First-principles data

1. Sn_3 cluster on the clean RuAl(110) surface, unreacted with the surface: r2SCAN+rVV10 (remark: this method missed its lab check; the slab's magnetism may be an artefact) energy of the heaped or upright form less the flat-lying form 1.91 eV
2. slab model of the orthorhombic Pca21 ZrO₂ (001) surface (free-standing, 8 cation layers), bulk polarization along c, both surfaces with 2 H₂O adsorbed apiece per 27 Å² cell, surface polarity assigned as cleaved: PBEsol on r2SCAN+rVV10 geometries (remark: not checked against measurements; the film left that phase as it relaxed, and what it became depends on the search; sensitive to the arrangement of H) vacuum level at the polarization's positive face minus that at its negative face 0.00 eV
3. diamond cubic silicon, interstitial Cl, charge 0, spin 1/2, about C2 symmetry, nucleus: Si with 4 Si at 2.30 to 2.38 Å, 2.37 Å from the atom with the most spin, mean of 2 alike: r2SCAN on HSE06 geometries (remark: the cell is far too small for this state; sensitive to the k-mesh) net spin on the atom (in its Voronoi cell) 0.019 electrons
4. first transition state in the aqueous cleavage of the B-O bond of B(OH)2-OSi(OH)3 (a cluster model of borosilicate glass) by F⁻, 1 further explicit water, etchant at 1 mol/L, associative path; at this point: B-F forms: ωB97M-V/SMD//B3LYP-D4 B-O Wiberg bond order (bond to the leaving group) 0.88, intrinsic atomic orbital charge on the central B 0.94 e, intrinsic atomic orbital charge on the leaving O -0.90 e, B-F Wiberg bond order (forming bond) 0.23
5. amorphous Ni₅₀Zr₅₀ with one added Zn atom, initially placed in the largest voids and relaxed, averaged over sites: r2SCAN (remark: a learned potential made the glass) Bader charge of Zn (at rest) -0.65 e, Bader volume of Zn (at rest) 16.7 Å³, magnetic moment of Zn (at rest) 0 μB, distance from Zn to its nearest atom (at rest) 2.39 Å
6. isolated Fe adatom at the A step of stepped Pd(111) (square microfacet): PBEsol (remark: the same calculation in r2SCAN+rVV10 missed its lab check on barriers; the adatom is metastable, as it's lower once it enters or rearranges the surface) hopping barrier on the upper terrace 0.138 eV, hopping barrier along the step's foot 0.652 eV, barrier for descending the step by a hop, from its upper edge 0.716 eV, Ehrlich-Schwoebel barrier by a hop (descent saddle less terrace saddle) 0.685 eV, barrier for descending the step by exchange, from its upper edge 0.115 eV, Ehrlich-Schwoebel barrier by exchange (descent saddle less terrace saddle) 0.084 eV
7. hydroxylated α-Al₂O₃(0001) with 15.3 bridging OH per nm², reaction O-H* + ZrI4 → O-ZrI3* + HI (first ligand exchange), 1.37 nm² supercell: RPBE//r2SCAN+rVV10 (remark: not checked against measurements) adsorption energy before reaction (negative if bound) -0.51 eV, reaction energy (from the separated reactants to the separated products) 0.02 eV, reaction energy (from the separated reactants to the separated products, at the best site found) -0.51 eV, reaction energy (from the separated reactants to the adsorbed products, before desorption) -0.01 eV, desorption energy of the gaseous product 0.03 eV
8. ZrO₂ on Al₂O₃ (both amorphous), Zr atom (bonded to 6 O at 2.04 to 2.31 Å; 3.6 Å from the defect's centre; 3.6 Å into the amorphous ZrO2 from the interface) at an O vacancy (charge +2; 4.2 Å into the amorphous ZrO2 from the interface) in a stack: PBEsol ΔSCF on HSE06 geometries (remark: atoms' shifts narrowly missed their lab check; one small model of the interface; includes a wider rearrangement of the stack; atoms move off their sites) core-level Zr 3d binding-energy shift (relative to the mean line inside the amorphous ZrO2 without the defect) 0.32 eV, initial-state part of the Zr 3d shift (relative to the mean line inside the amorphous ZrO2 without the defect) 0.28 eV, final-state (screening) part of the Zr 3d shift (relative to the mean line inside the amorphous ZrO2 without the defect) 0.04 eV
9. w-aluminum nitride, Na incorporated on the Al sublattice, charge 0, spin 1, about Cs symmetry, nucleus: Na with 4 N at 2.15 to 2.21 Å, part of the defect, 2.21 Å from the atom with the most spin: DD-PBE0 on HSE06 geometries (remark: the isotropic part lacks core polarization) isotropic ²³Na hyperfine coupling a -7.24 MHz, axial ²³Na hyperfine coupling b (A∥ = a + 2b) -6.38 MHz
10. slab model of the orthorhombic Pca21 Hf₀.₅Zr₀.₅O₂ (111) surface (free-standing, 6 cation layers), polar c axis, alternate Hf and Zr layers, 1 × 2 in-plane cell, OH⁻/H⁺ passivation (2 of each, OH⁻ on the positive face, H⁺ on the negative face), 2 Y-for-Hf substitution and 1 O vacancy per 91 Å² cell, dopants in the outermost cation plane at the positive face: LDA on r2SCAN+rVV10 geometries (remark: not checked against measurements; includes a lasting rearrangement of the host; sensitive to the arrangement of H) change on doping in the vacuum-level step (polarization's positive face minus polarization's negative face) -0.24 eV
11. O_i in amorphous InGaZnO₄ with a low mass density of 5.24 g/cm³, where the defect of charge 0 is a peroxide species, first O coordinated to Ga at 1.89 Å and Zn at 2.11 Å, second to Ga at 1.93 Å and Zn at 2.18 Å, E_F at the bottom of the conduction band, with respect to 1/2 O₂: HSE06 (remark: a learned potential made the glass; not checked against measurements, and a related check on crystals missed; one site in one model; includes a lasting rearrangement of the glass) formation energy (charge -2) -1.50 eV
12. amorphous GeSe2, one NH3 molecule, at one cell's bottleneck, in a ring of 10 Ge and 10 Se atoms, centred 2.37 Å from the nearest atom of the undisturbed glass, closest contact N to Se 2.65 Å, at the transition state: r2SCAN+rVV10 (remark: a learned potential made the glass; the top is approximate, as no saddle converged) harmonic wavenumber of the guest with the glass held still (highest mode) 3560 cm-1, harmonic wavenumber of the guest with the glass held still (2nd highest mode) 3540 cm-1, harmonic wavenumber of the guest with the glass held still (3rd highest mode) 3420 cm-1, harmonic wavenumber of the guest with the glass held still (4th highest mode) 1630 cm-1, harmonic wavenumber of the guest with the glass held still (5th highest mode) 1610 cm-1, harmonic wavenumber of the guest with the glass held still (6th highest mode) 1050 cm-1